Computed values

a-SiO2 with an OH site density of 4.1 sites/nm², HfI4 adsorbed on a full inhibitor layer of acetic acid (bound by AcOH + OH* → C2H3O2* + H2O; 3.4 per nm²), cell footprint 1.45 nm² | transition-state theory on optB88-vdW//r2SCAN+rVV10 (remark: not checked against measurements; one patch of a glass that a learned potential made; the slab has a lower form; with estimated vibrations) | Arrhenius activation energy of molecular desorption at 250 °C 1.44 eV | decadic logarithm of the molecular desorption rate constant in s⁻¹ at 150 °C 0.5 | decadic logarithm of the molecular desorption rate constant in s⁻¹ at 250 °C 3.8 | decadic logarithm of the molecular desorption rate constant in s⁻¹ at 350 °C 6.0